Computed values

| Compound | System | Functional | Remark | Average phonon-defect scattering rate at 2 THz due to force-constant changes only [ns⁻¹] | Average phonon-defect scattering rate at 3 THz due to force-constant changes only [ns⁻¹] | Average phonon-defect scattering rate at 4 THz due to force-constant changes only [ns⁻¹] | Average phonon-defect scattering rate at 6 THz due to force-constant changes only [ns⁻¹] | Average phonon-defect scattering rate at 8 THz due to force-constant changes only [ns⁻¹] | Average phonon-defect scattering rate at 12 THz due to force-constant changes only [ns⁻¹] |
|---|---|---|---|---|---|---|---|---|---|
| beta-carborundum | Sc substitutional on C, q = +1, Sc relaxed off-site to a vacancy–interstitial-like geometry, no electron–phonon scattering, defect density 1e20 cm⁻³ | r2SCAN + T-matrix and Boltzmann transport | this method missed its lab check on dopants that give free carriers; the defect's scattering is probably a little low | 0.45 | 2.7 | 11 | 200 | 230 | 200 |